{"compound": "La2PdRh2 (1 0 0)", "space_group": "Immm, #71", "system": "t_film = 6.9 Å", "method": "PBEsol", "N(E) within ~0.2 eV of E_F [states/eV per atom]": 0.824}
{"compound": "Cs2NaCrF6", "space_group": "Fm-3m", "system": "neutral Cs vacancy, 40-atom cell", "method": "PBEsol", "calculated widest band gap in the vicinity of the Fermi level [eV]": 2.222, "calculated HOMO-LUMO gap [eV]": 0.000}
{"compound": "Mg2Pd4SnY", "space_group": "R-3m, #166", "system": "neutral Mg vacancy, 32-atom supercell", "method": "r2SCAN", "N(E) within ~0.4 eV of E_F [states/eV per atom]": 0.356}
{"compound": "AlCMoN", "space_group": "P3m1, #156", "method": "v2-sregTM", "N(E) within ~0.4 eV of E_F [states/eV per atom]": 0.405}
{"compound": "Ga2ScZn2", "space_group": "I4/mmm, #139", "system": "substitutional Tl impurity at the Ga site, 1 out of 10", "method": "r2SCAN", "unit cell dimension a [Å]": 3.970, "unit-cell parameter c [Å]": 10.96, "average distance from the dopant site to its 5 nearest neighbors [Å]": 2.638, "atomic volume change ΔΩ/Ω_0 [%]": 2.739}
{"compound": "GeSi", "space_group": "P2_1/m, #11", "system": "neutral antisite Ge on the Si sublattice (next to 3 Ge and 1 Si), 48-atom host supercell, Ge-rich regime", "method": "LDA", "remark": "doubtful: it includes the strain energy of another functional's geometry", "formation energy [eV]": -0.02}
{"compound": "Al4Co5NiTa2", "space_group": "I4/mmm, #139", "method": "HSE06", "calculated band-gap energy [eV]": 0.00}
{"compound": "Al2AsInP2 (10-10)", "space_group": "P6_3mc, #186", "system": "t_film = 10.4 Å", "method": "LDA", "ionisation energy [eV]": 5.08}
{"compound": "TaMoReS6", "system": "neutral S vacancy (next to 1 Re and 2 Ta) in a sheet, 27-atom cell, from the pure elements", "method": "vdW-DF3-opt1", "formation energy [eV]": 2.96}
{"compound": "LaNiSc2 (1 1 0)", "space_group": "P4/mmm, #123", "system": "t_film = 9.2 Å", "method": "HSE06", "N(E) within ~0.2 eV of E_F [states/eV per atom]": 0.762}
{"compound": "MnRh", "space_group": "Pm-3m, #221", "system": "substitutional Ni impurity at the Rh site, 1 out of 16", "method": "SOGGA", "N(E) within ~0.4 eV of E_F [states/eV per atom]": 0.768, "electron spin polarization in an energy window around E_F [%]": 63.91, "total spin moment m_s of the cell [Bohr magnetons]": 65.56, "largest on-site spin moment [Bohr magnetons]": 3.428}
{"compound": "Ag2SbSn", "space_group": "P2_1/m, #11", "system": "neutral Sn vacancy, 32-atom cell, μ_i = μ_i(pure element)", "method": "r2SCAN+SOC", "remark": "doubtful: it includes the strain energy of another functional's geometry", "formation energy [eV]": 0.43}
{"compound": "CuSO4", "space_group": "P21/m", "system": "sheet, 2 layers", "method": "r2SCAN+D3(BJ)", "remark": "not the ground state; doubtful", "m_e* [mₑ]": 3.83}
{"compound": "AgHg2AlS4", "space_group": "I-42m", "system": "(100) surface, 8.6 Å film", "method": "HSE06", "mean nearest-neighbour (NN) spacing [Å]": 2.318, "slab thickness between the outermost nuclei [Å]": 8.866, "shortest interatomic distance d_min [Å]": 2.222}
{"compound": "TiNb2Ru3", "space_group": "P-3m1", "method": "r2SCAN+D3(BJ)", "volume [Å3/atom]": 15.1}
{"compound": "Cu2MgSr", "space_group": "P6_3/mmc, #194", "system": "neutral C at an interstitial site, 32-atom supercell", "method": "r2SCAN", "N(E) within ~0.4 eV of E_F [states/eV per atom]": 0.448}